Calculated properties

Compound, System, Theory, Remark, Electric quadrupole coupling constant C_Q of the O-17 nucleus [MHz], Electric field gradient asymmetry parameter
InGaZnO4 (amorphous), "O atom (bonded to 1 In, 1 Ga and 2 Zn; 2.58 Å from the defect) at an O vacancy holding two H (charge 0; as two H on metals; the missing O was bonded to 3 In and 1 Zn; nearest metals Zn at 1.9 Å, In at 2.2 Å, In at 2.2 Å, In at 2.3 Å and Zn at 3.0 Å)", DFT (r2SCAN), such values missed their lab check; a learned potential made the glass, 3.61, 0.21